Simulation summary

KBa2SbO (space group P4/mmm) by r²SCAN+rVV10 -> electron effective mass 0.21 electron masses